First-principles data

1. InGaZnO4 (amorphous, quench rate = 270 K/ps), In atom (with a share of the trapped electrons; neighbours O at 2.04, 2.05, 2.23, 2.35 and 2.49 Å; nearest metal Ga at 3.00 Å; 2.1 Å from the defect) at an O vacancy (charge 0; the missing O was bonded to 2 In and 2 Zn; nearest metals Zn at 1.7 Å, In at 1.9 Å, In at 2.1 Å, Zn at 2.6 Å and Zn at 3.2 Å): LAK ΔSCF on r²SCAN geometries (remark: not checked against measurements; a learned potential made the glass) EB(In 3d) − ⟨EB(In 3d, defect-free film)⟩ 0.13 eV